Calculated properties

[DFT (r2SCAN)] amorphous InGaZnO4 (cooled at 3 K/ps), In atom (with a share of the trapped electrons; neighbours O at 2.19, 2.31, 2.32 and 2.33 Å; nearest metal In at 2.95 Å; 4.58 Å from the defect) at interstitial H (charge -1; as a hydroxyl; nearest metals In at 2.5 Å, Zn at 2.6 Å, In at 2.6 Å, Ga at 2.8 Å and Zn at 2.8 Å) (remark: a learned potential made the glass; it may ionize in a larger cell; metals trap two of the electrons, and in HSE06 such forms are almost never as stable as charge +1): defect-induced increase in the s-electron population of the atom's sphere = 0.21